First-principles data

At the r²SCAN+rVV10 level, InGaTeO6 in P-31c (no spin) shows a calculated smallest valence-to-conduction band separation at the same k-point of 1.15 eV.
At the hybrid DFT (HSE06) level, phenacite-type germanium(IV) nitride shows a calculated smallest valence-to-conduction band separation at the same k-point of 3.62 eV.
According to hybrid DFT (HSE06), Mg2VN3 in Cmc21 has a calculated smallest valence-to-conduction band separation at the same k-point of 3.42 eV.
According to hybrid DFT (HSE06), SmBO3 in C2/c (remark: 4f levels left out) has a calculated smallest valence-to-conduction band separation at the same k-point of 6.63 eV.
According to hybrid DFT (HSE06), cubic K6CaHg4Se4 in P-43m has a calculated smallest valence-to-conduction band separation at the same k-point of 2.67 eV and a calculated SOC-corrected band gap of 2.45 eV.
At the hybrid DFT (HSE06) level, Bi3SBr7 in P3m1 shows a calculated smallest valence-to-conduction band separation at the same k-point of 3.15 eV.
According to hybrid DFT (HSE06), orthorhombic LiMg2InTe4 in Pmn2_1 has a calculated smallest valence-to-conduction band separation at the same k-point of 2.72 eV.
At the hybrid DFT (HSE06) level, tetragonal La3Bi5O8I8 in P4mm shows a calculated smallest valence-to-conduction band separation at the same k-point of 2.42 eV.